1. Ag(001)/N-terminated Ta2N(11−21) stack: r2SCAN+rVV10 interface separation energy 1.58 J/m², interfacial work of adhesion (bounded above by 2γ of the metal) 1.58 J/m², Young's contact angle 77 degrees, interfacial spacing d 1.78 angstrom
2. La3TaO7(110) covered by Li2Te(111): r2SCAN+rVV10 work of separation per unit area 1.24 J/m², shortest distance across the interface 1.86 angstrom, interfacial dipole 1.40 eV
3. LaYO3(100) covered by Ta(100): r2SCAN+rVV10 (remark: this method failed a lab check: work of separation) work of separation per unit area 2.40 J/m²
4. Mg4Ta2O9(0001) covered by NiTe2(0001): r2SCAN+rVV10 (remark: this method failed a lab check: work of separation) work of separation per unit area 0.42 J/m²
5. two-layer TaCoTe4: r2SCAN+rVV10 (remark: this method failed a lab check: work of separation) separation energy per unit area 0.357 J/m²
6. TmOI(001) covered by InS(100): r2SCAN+rVV10 work of separation per unit area 0.12 J/m², shortest distance across the interface 3.69 angstrom, interfacial dipole 0.03 eV
7. BiF3(101) covered by BaMoO4(112): r2SCAN+rVV10 work of separation per unit area 1.01 J/m², shortest distance across the interface 2.23 angstrom, interfacial dipole -0.76 eV
8. 4H SiC(10-10) covered by Ti2GaN(0001): r2SCAN+rVV10 (remark: this method failed a lab check: work of separation) work of separation per unit area 4.66 J/m²
9. P-3m1 Sb2Te(0001) on R-3c Ga2O3(0001): r2SCAN+rVV10 (remark: this method failed a lab check: work of separation) work of separation per unit area 0.45 J/m²
10. P6322 Ni3N(10-11) on I4/mcm RbN3(112): r2SCAN+rVV10 (remark: this method failed a lab check: work of separation) work of separation per unit area 1.05 J/m²
11. Fd-3m Ge(100) on I-42d ZnSnAs2(100), fit 3: r2SCAN+rVV10 work of separation per unit interface area 1.21 J/m², minimum film–substrate interatomic distance 2.48 angstrom, interfacial dipole -0.23 eV
12. Si2CN4(100) covered by In2O3(100): r2SCAN+rVV10 work of separation per unit area 1.70 J/m², shortest distance across the interface 1.60 angstrom, interfacial dipole 0.25 eV
13. Fd-3m C(111) on R-3 Y6WO12(10-11): r2SCAN+rVV10 work of separation per unit area 1.32 J/m², shortest distance across the interface 1.40 angstrom, interfacial dipole 0.69 eV
14. GdVO4(100) covered by Ge2Sb2Te5(0001): r2SCAN+rVV10 work of separation per unit area 0.33 J/m², shortest distance across the interface 3.10 angstrom, interfacial dipole -0.18 eV
15. P63/mcm Zr5Al3C(10-10) on R-3m As(0001): r2SCAN+rVV10 work of separation per unit area 1.87 J/m², shortest distance across the interface 2.40 angstrom, work function of Zr5Al3C minus that of As 0.15 eV
16. cubic HfO2(111) covered by LuVO4(100): r2SCAN+rVV10 work of separation per unit area 1.28 J/m², shortest distance across the interface 2.11 angstrom, interfacial dipole 0.44 eV
17. ZnGeO3(0001) covered by NbB2(10-11): r2SCAN+rVV10 (remark: this method failed a lab check: work of separation) work of separation per unit area 1.14 J/m²
18. PrCuS2(001) covered by W5Si3(110): r2SCAN+rVV10 (remark: this method failed a lab check: work of separation) work of separation per unit area 1.96 J/m²
19. Nb4AlC3(0001) covered by NbPd3(112): r2SCAN+rVV10 work of separation per unit area 4.48 J/m², shortest distance across the interface 2.61 angstrom, work function of NbPd3 minus that of Nb4AlC3 0.40 eV
20. P63/m AcBr3(11-20) on I4/mmm Ca4As2O(001): r2SCAN+rVV10 work of separation per unit area 0.24 J/m², shortest distance across the interface 2.93 angstrom, interfacial dipole 0.53 eV
21. Na(110)/WB(110) stack: r2SCAN+rVV10 interface separation energy 1.42 J/m², interfacial work of adhesion (bounded above by 2γ of the metal) 0.53 J/m², Young's contact angle 0 degrees, interfacial spacing d 2.21 angstrom
22. Ba2PCl(10-14) covered by NbO(100): r2SCAN+rVV10 (remark: this method failed a lab check: work of separation) work of separation per unit area 1.15 J/m²
23. P4mm BaTiO3(100) on P21/c Ag2SiS3(001): r2SCAN+rVV10 work of separation per unit area 0.62 J/m², shortest distance across the interface 2.38 angstrom, interfacial dipole -0.84 eV
24. NiGe(001) covered by ScAl3(100): r2SCAN+rVV10 work of separation per unit area 2.54 J/m², shortest distance across the interface 2.42 angstrom, work function of ScAl3 minus that of NiGe -0.91 eV